Simulation summary

MACE-MPA-0 (machine-learned potential) run on Ta3Nb2Mo [Cmmm] finished: aggregate shear-wave velocity VS = 1.684 km s⁻¹, Debye temperature from elastic constants = 217.8 K
HSE03 run on Rb3CuI2 [Immm] finished: aggregate shear-wave velocity VS = 1.207 km s⁻¹, Debye temperature from elastic constants = 108.2 K
SG4 run on Li2ZnBrCl3 [Cm] finished: aggregate shear-wave velocity VS = 1.574 km s⁻¹, Debye temperature from elastic constants = 181.3 K
HSE06 run on CsAg2Bi [Pmmn] finished: aggregate shear-wave velocity VS = 1.123 km s⁻¹, Debye temperature from elastic constants = 114.1 K
PBEsol run on Rh2Ni [Immm] finished: aggregate shear-wave velocity VS = 3.353 km s⁻¹, Debye temperature from elastic constants = 479.7 K
MACE-MPA-0 (machine-learned potential) run on yttrium indium oxide (YInO3) [R3c] finished: aggregate shear-wave velocity VS = 3.114 km s⁻¹, Debye temperature from elastic constants = 429.9 K
PBEsol run on Ta2Mn3Si [R-3m] finished: aggregate shear-wave velocity VS = 3.203 km s⁻¹, Debye temperature from elastic constants = 453.2 K
PBEsol run on RuCuAl [I4mm] finished: aggregate shear-wave velocity VS = 2.851 km s⁻¹, Debye temperature from elastic constants = 407.1 K
r²SCAN run on TaNi [P21/m] finished: aggregate shear-wave velocity VS = 2.215 km s⁻¹, Debye temperature from elastic constants = 307.5 K
PBEsol run on ReAg8 [I4/mmm] finished: aggregate shear-wave velocity VS = 1.637 km s⁻¹, Debye temperature from elastic constants = 216.7 K
PET-OMat-S (machine-learned potential) run on Ta2Nb2Pt [Cm] finished: aggregate shear-wave velocity VS = 2.125 km s⁻¹, Debye temperature from elastic constants = 273.3 K
PET-OMAD-S (machine-learned potential) run on Ba2Ca6ZnAg3 [I4mm] finished: aggregate shear-wave velocity VS = 1.849 km s⁻¹, Debye temperature from elastic constants = 192.8 K
PBEsol run on YAgSSe [Cmm2] finished: aggregate shear-wave velocity VS = 2.292 km s⁻¹, Debye temperature from elastic constants = 271.2 K
PBEsol run on SrMn2C2 [I4/mmm] (remark: doubtful: it relaxed to a cell whose proportions differ from the given one's by over 8%) finished: aggregate shear-wave velocity VS = 3.440 km s⁻¹, Debye temperature from elastic constants = 483.2 K
HSE12s run on Ca2ZrSnN4 [P2/m] finished: aggregate shear-wave velocity VS = 4.638 km s⁻¹, Debye temperature from elastic constants = 649.7 K
PBEsol run on CsAlH2 [Cmcm] finished: aggregate shear-wave velocity VS = 1.585 km s⁻¹, Debye temperature from elastic constants = 186.3 K
PBEsol run on K2PbI4 [C2/m] finished: aggregate shear-wave velocity VS = 1.193 km s⁻¹, Debye temperature from elastic constants = 113.4 K
PBEsol run on YAgSe2 [C2/m] finished: aggregate shear-wave velocity VS = 1.832 km s⁻¹, Debye temperature from elastic constants = 209.3 K
PBEsol run on In2Al3P5 [I-4m2] finished: aggregate shear-wave velocity VS = 3.371 km s⁻¹, Debye temperature from elastic constants = 397.6 K
PET-OMAD-S (machine-learned potential) run on Hf5NbAu2 [P-4m2] finished: aggregate shear-wave velocity VS = 2.112 km s⁻¹, Debye temperature from elastic constants = 261.5 K
PET-OMAD-S (machine-learned potential) run on TiAlN2 [P4/mmm] finished: aggregate shear-wave velocity VS = 6.158 km s⁻¹, Debye temperature from elastic constants = 972.2 K
EAM (force field) run on Ag3PtCu2Al2 [Fmmm] (remark: doubtful: it relaxed to a cell whose proportions differ from the given one's by over 8%) finished: aggregate shear-wave velocity VS = 2.190 km s⁻¹, Debye temperature from elastic constants = 295.0 K
r²SCAN run on Fe2Ni3Pt [P4/mmm] finished: aggregate shear-wave velocity VS = 2.533 km s⁻¹, Debye temperature from elastic constants = 370.5 K
PBEsol run on EuRhSi [P4/nmm] finished: aggregate shear-wave velocity VS = 2.482 km s⁻¹, Debye temperature from elastic constants = 303.4 K
PBEsol run on Ca6SSe5 [C2/m] finished: aggregate shear-wave velocity VS = 3.100 km s⁻¹, Debye temperature from elastic constants = 350.5 K
r²SCAN run on WRh [Pmma] finished: aggregate shear-wave velocity VS = 3.067 km s⁻¹, Debye temperature from elastic constants = 416.6 K
PBEsol run on MgZnSn2O6 [Imm2] finished: aggregate shear-wave velocity VS = 2.470 km s⁻¹, Debye temperature from elastic constants = 323.9 K
PBEsol run on InB4N5 [Imm2] finished: aggregate shear-wave velocity VS = 6.461 km s⁻¹, Debye temperature from elastic constants = 1096 K
SevenNet-0 (machine-learned potential) run on Ge4S5O3 [P1] finished: aggregate shear-wave velocity VS = 2.166 km s⁻¹, Debye temperature from elastic constants = 256.1 K
PBEsol run on Rb2Au2HfS4 [C222] finished: aggregate shear-wave velocity VS = 1.583 km s⁻¹, Debye temperature from elastic constants = 177.9 K
PET-OMat-S (machine-learned potential) run on Sn3As2SeS5 [P1] finished: aggregate shear-wave velocity VS = 1.737 km s⁻¹, Debye temperature from elastic constants = 194.3 K
r²SCAN run on SrScCuTe3 [Cmcm] finished: aggregate shear-wave velocity VS = 1.829 km s⁻¹, Debye temperature from elastic constants = 200.3 K